With r²SCAN, we obtain for a vacant Ti site in anatase titanium dioxide in I41/amd (spin magnetic moments of 1 and 0 μB in charge states -1 and -2, respectively, metastable in charge state -2) (remark: one charge is never the lowest (negative U)) a ΔQ (-1/-2) of 2.00 amu^½ Å and a largest single-atom relaxation between charge states -1 and -2 of 0.16 Å.
With HSE06, we obtain for a complex of substitutional Zr on the Hf site and substitutional Ti on the Hf site in monoclinic hafnia in P21/c (charge +1, spin 1/2, about C1 symmetry, nucleus: Hf with 7 O at 2.03 to 2.27 Å, 2.27 Å from the atom with the most spin) (remark: hardly checked against measurements for such a metal; the isotropic part lacks core polarization) a smallest-magnitude principal value of the ¹⁷⁷Hf hyperfine tensor of -11.7 MHz, an intermediate-magnitude principal value of the ¹⁷⁷Hf hyperfine tensor of -12.3 MHz and a ¹⁷⁷Hf principal hyperfine coupling constant (largest in magnitude) of -13.8 MHz.
With G0W0@ωB97X-D3(BJ)//ωB97X-D3(BJ), we obtain for gaseous SeO2Cl (name: chlorodioxoselenium) (remark: not checked against measurements) an electron binding energy of occupied level 13, numbered downward from the highest with degenerate levels taken together of 16.7 eV, an electron binding energy of occupied level 14, numbered downward from the highest with degenerate levels taken together of 20.9 eV, an electron binding energy of occupied level 15, numbered downward from the highest with degenerate levels taken together of 21.6 eV, an electron binding energy of occupied level 16, numbered downward from the highest with degenerate levels taken together of 26.6 eV, an electron binding energy of occupied level 17, numbered downward from the highest with degenerate levels taken together of 30.3 eV and an electron binding energy of occupied level 18, numbered downward from the highest with degenerate levels taken together of 31.1 eV.
With r²SCAN, we obtain for Zn2SnO4 (P4122) with Ce on 25% of the Sn sites (3.1×10²¹ cm⁻³) (periodic array of neutral dopants, at the undoped r2SCAN lattice, no spin-orbit coupling) (remark: the same calculation in HSE06 missed its lab check; other states lie between the host-like edges) a calculated Δ(E_C − E_V) on doping for the host-like band edges of 0.337 eV.
With PBEsol at r2SCAN's lattice, we obtain for a complex of a H interstitial defect and a vacant O site in α-quartz germania (defect charge -1, C2 point symmetry) (remark: the structure may be metastable in r2SCAN) a H-O bond distance at the defect site of 0.983 Å and a H...O separation between the hydrogen of the defect and the closest acceptor it points towards of 2.057 Å.
With DD-PBE0 on HSE06 geometries, we obtain for Ge on Zr's site next to N on O's site in monoclinic ZrO2 in P21/c (charge 0, spin 1/2, on the O site with 3 Zr at a mean 2.09 Å, about C1 symmetry, nucleus: Zr with 6 O at 2.05 to 2.31 Å and 1 N at 2.25 Å, 2.25 Å from the atom with the most spin) (remark: this charge is never the stable one) a ⁹¹Zr quadrupole coupling constant C_Q of -28.2 MHz and a net spin within the atom's Voronoi cell of -0.009 electrons.
Calculations on the O knock-on in IGZO (InGaZnO4) (layered Ga/Zn-ordered phase, axes b < a < c, first shell 2 Ga and 2 Zn, N = 182, 0 K, initial velocity along [0.54 1 0.46], 52° from the nearest neighbour bond, In atom 4.6 Å along the track at 1.1 Å impact parameter, one trajectory, recoil energy 14.3 eV) with r²SCAN (remark: not checked against measurements; may be off, as a trajectory didn't conserve energy well; may depend on the k-points and the cell's size) yield an excess potential energy ΔE_pot over the pristine lattice at the trajectory's highest-energy snapshot of 11.26 eV.
With BEEF-vdW on rev-vdW-DF2 geometries, we obtain for an ordered monolayer of the carboxylic acid C13H23F3O2 (R-COOH → RCOO* + ½ H2, R = 12,12,12-trifluorododecyl) on bare Ir(111) (3.14 molecules per nm², 1 per cell) (remark: not checked against measurements; a thicker slab probably binds a little more strongly) a reaction energy per molecule relative to the uncoated surface and gas-phase molecules (negative = favorable) of -1.36 eV.
With r2SCAN+rVV10, we obtain for initially unpassivated palladium (111) surface with bromine adsorbed to an areal density of 5.1 atoms/nm² (A = 0.79 nm² per surface cell) (remark: its electronic state is in doubt; r2SCAN+rVV10's magnetism here may be an artefact) an average net charge from Bader analysis per added Br atom in the fcc hollow position, coordinated by 3 Pd of -0.28 e and a mean bond length d_Br–Pd of an fcc-site Br adatom bonded to 3 Pd of 2.569 Å.
Calculations on antipolar o-Hf0.5Zr0.5O2 (Pbca) with 3.12% of cation sites occupied by Ge and 3.12% by Ce (zero external stress, random alloy modelled by one Hf15Zr15GeCeO64 SQS) with r2SCAN+rVV10 (remark: not checked against measurements) yield a calculated energy gap (counting any defect levels) of 2.43 eV.
Calculations on the substitutional-interstitial W-O pair (W on the Al site) in aluminum (Al) in Fm-3m (supercell of 108 sites, d_pair = 5.23 Å, no host neighbors in common, CN(O–Al) = 4) with PBEsol on rescaled r2SCAN geometries (remark: not checked against measurements; may not be converged with the k-mesh) yield an E_b (positive if bound) of 0.044 eV.
Calculations on C on Si's site with added H near the interface of nitrided SiO2 on the polar faces of 4H-SiC (4H-SiC (0001) Si-face/SiO2 after nitridation, interface 1, 5.8 Å into the 4H-SiC) with HSE06 (remark: one site in one model) yield a net spin polarization N↑ − N↓ in charge state 0 of 1 μB and a maximum Hirshfeld spin moment on a single atom (C), charge state 0 of 0.43 μB.
Calculations on the vapor-phase conversion of Rh(CH3)F5 and Al(CH3)3 into Rh(CH3)2F4 and Al(CH3)2F by exchange of ligands with ωB97X-D3(BJ) (remark: a species has a lower, rearranged form; a species is a high-lying quartet, not what would really form) yield a transition-state entropy at 298 K and 1 bar (relative to the separated reactants, quartet path, step 2 of 2) of -165.6 J/(mol K) and a zero-point contribution to the transition-state enthalpy (relative to the separated reactants, quartet path, step 2 of 2) of 1.3 kJ/mol.
Calculations on an ordered monolayer of the alcohol C10H5F17O (R-OH → RO* + ½ H2, R = 1H,1H,2H,2H-perfluorodecyl) on bare W(110) substrate (surface density 2.36 molecules per nm², 1 in each cell) with rev-vdW-DF2 (remark: this kind of calculation missed its lab check; such tilts were far too large) yield a chain tilt with respect to the substrate normal of 56 degrees.
Calculations on GaN(10-10) whose top Ga and N atoms carry one NH2 and one H respectively, after F has displaced 1.0 NH2 per nm² (A = 0.99 nm² per surface cell) with HSE06//r2SCAN+rVV10 yield an E_HOMO of the slab's top half (vs. vacuum level) of -6.26 eV and a lowest empty level of the top half of the slab, measured from vacuum of -2.45 eV.
With RPBE//rev-vdW-DF2, we obtain for the reaction Co(acac)3* + H* → Co(acac)2* + Hacac* on Co/Si-terminated CoSi2(110) (Hacac: acetylacetone (enol), acac: acetylacetonate) (remark: this method puts whole depositions too far uphill) an energy of reaction with all species adsorbed separately of -1.38 eV.